{"compound": "intermetallic TaTi5", "space_group": "P6/mmm", "method": "r2SCAN meta-GGA", "volume [Å³ per atom]": 17.2}